- cubic Ag2O in Pn-3m: DFT-PBEsol lowest q = 0 optical phonon frequency ν_opt (minus sign if imaginary) 42.69 cm⁻¹
- PtNiCu₂Al₄ in Pmmm, -1% biaxial strain in the (001) plane: DFT-PBE volume per atom 13 A^3/atom
- K₂SrH₂Cl₂ in P4/mmm, at 4 GPa: PET-OMAD-S+D3(BJ) (machine-learned potential) (remark: without LO-TO splitting) top zone-centre optical mode 1631 cm⁻¹
- cubic perovskite LAO, +1.6% biaxial strain in the (001) plane, other dimensions held: HSE06@PBE theoretical lowest direct bandgap 5.208 eV [experiment: unstrained LaAlO3 (perovskite, R-3c): band gap 5.6 eV]
- CuFeBr₄ in Cmmm: DFT-PBEsol ρ 5.058 g/cm^3, avg. NN distance r_NN 2.484 Å, lattice parameter along the a axis 8.437 Å, b lattice parameter 9.394 Å, unit-cell parameter c 3.637 Å, average nearest-neighbor distance at the 3-coordinate Br site 2.578 Å
- CoPtSi₂ in P4mm: DFT-PBEsol ⟨v_F⟩ 3.559 10⁵ m/s
- Cd10SSe9 in Cm, +3% shear strain between [010] and [100]: HSE06@PBE theoretical lowest direct bandgap 1.361 eV
- La₃Rh₂ in R3̄: DFT (r2SCAN) heat of formation -0.7 eV atom⁻¹